First-principles data

hexagonal SiC (4H, P6₃mc) with 3.0×10²¹ B atoms/cm³ occupying 6.25% of the C positions, periodic array of neutral dopants, site beside 4 Si (quasi-cubic), at the undoped r2SCAN lattice, site symmetry 3m by DFT-r2SCAN (remark: not checked against measurements; another form is close in energy, and other methods may prefer it) → mean nearest-neighbor distance of B 1.934 Å, shortest nearest-neighbor distance of B 1.914 Å, longest nearest-neighbor distance of B 1.941 Å, displacement of B from the lattice site 0.03 Å, mean nearest-neighbor distance of the replaced atom in the undoped host 1.887 Å, mean linear lattice strain if the cell were freed 0.471 %
hexagonal zinc oxide (P6₃mc, No. 186), wurtzite structure, in tension along [2-1-10], other stresses relaxed by HSE06 on r²SCAN geometries (remark: on a coarse k-mesh that may miss the band edges) → band gap (at r2SCAN's highest stress) 2.38 eV
wurtzite ZnO co-doped with Na (8.33% of cation sites) and Al (8.33% of cation sites), stress-free, one quasi-random Zn40Na4Al4O48 cell by DFT-HSE06 (remark: not checked against measurements) → lattice constant a 3.261 Å, lattice constant c 5.227 Å
tetragonal C1 N1 Ti2 (I4₁/amd, No. 141), Co atom occupying a Ti lattice site (CoTi), an ordered alloy by optB86b-vdW on r²SCAN geometries (remark: not checked against measurements) → solution energy (against bulk Co and bulk Ti) 4.58 eV
loss of one H atom from adsorbed CH₂CHCC to the Mo(111) surface, leaving CHCHCC* and H* by rev-vdW-DF2 (remark: not checked against measurements) → reaction energy (each species adsorbed separately) -0.28 eV
substitutional Ta on the Zr site in freestanding 1T-ZrSe₂ monolayer by DFT-HSE06 (remark: a charge is only barely stable; such values missed their lab check) → transition level above valence band (0/-1) 1.18 eV, transition level below conduction band (0/-1) 0.03 eV, transition level relative to the vacuum level (0/-1) -5.00 eV, transition level above valence band (-1/-2) 1.48 eV, transition level below conduction band (-1/-2) -0.27 eV, transition level relative to the vacuum level (-1/-2) -4.70 eV
free-standing (1̄11) slab of monoclinic (P21/c) ZrO₂ with 6 cation layers, bare, doped with 1 Al for Zr and 1 interstitial H per 44 Å² cell, dopants in the middle layers by one-shot HSE06 on r²SCAN+rVV10 orbitals and geometries (remark: not checked against measurements; the k-mesh can miss a band edge) → ionisation energy (face with the higher vacuum level) 7.60 eV, ionisation energy (face with the lower vacuum level) 7.38 eV, electron affinity (face with the higher vacuum level) 2.57 eV, electron affinity (face with the lower vacuum level) 2.35 eV, theoretical band gap (counting any surface states) 5.03 eV
gaseous Pb(OH)3⁺, singlet, cation of: trihydroxolead by ωB97X-D3(BJ) → Pb-O distance (center to ligand) 1.983 Å, O-Pb-O angle 120 degrees
otherwise unpassivated GaAs(110) surface, reaction AsH3(g) + CH3* → AsH2* + CH4(g) (exchange with a surface group; the molecule's H atom bonds to the surface group's C atom, and the rest of the molecule stays on the surface) at a surface Ga atom, a neighbouring As bears H, 1.35 nm² cell by ωB97M-V//r²SCAN+rVV10 (remark: not checked against measurements; the barrier may be largely the molecule's release from another site) → activation barrier (from the adsorbed state) 2.10 eV, transition-state energy (relative to the separated reactants) 1.35 eV, reverse barrier (from the adsorbed products) 2.10 eV
a-Al₂O₃ with an OH site density of 7.2 sites/nm², reaction [C4H9O3P]H* + MoCl5 → [C4H9O3P]MoCl4* + HCl at a full inhibitor layer of butylphosphonic acid (bound by BuPO3H2 + OH* → PC4H10O3* + H2O; 5.4 per nm²), less one molecule per cell,, 1.11 nm² cell, gas at 10 Pa by transition-state theory on r²SCAN+rVV10 (remark: not checked against measurements; a chelated product may be lower; from a constrained structure, not a true saddle; one patch of a glass that a learned potential made; the reference layer relaxed to a lower form; the slab has a lower form; the true top may be higher; with estimated vibrations) → log10 of the net rate per site in s⁻¹, ignoring competing reactions (250 °C) 4.0, log10 of the net rate per site in s⁻¹, ignoring competing reactions (400 °C) 3.0, log10 of the net rate per site in s⁻¹, ignoring competing reactions (550 °C) 2.0
gas-phase reaction RuCpEt(CO)2 + NH3 → RuEt(NH2)(CO)2 + CpH by transition-state theory on ωB97M(2)//ωB97M-V (remark: not checked against measurements; the saddle lies below the separated products; the barrier from the reactants' complex may be much higher) → log10 of the rate per molecule in s⁻¹ under 100 Pa of the co-reactant (200 °C) -17.8, log10 of the rate per molecule in s⁻¹ under 100 Pa of the co-reactant (300 °C) -14.3, log10 of the rate per molecule in s⁻¹ under 100 Pa of the co-reactant (400 °C) -11.8
the reaction SiBrI3* → SiBrI2* + I* on Si-terminated tetragonal WSi2(112) by harmonic transition-state theory on rev-vdW-DF2 (remark: this method missed its lab check on barriers; an adsorbate has partly split) → log10 of the forward rate constant in s⁻¹ (200 °C) 11.5, log10 of the forward rate constant in s⁻¹ (300 °C) 11.5, log10 of the forward rate constant in s⁻¹ (400 °C) 11.6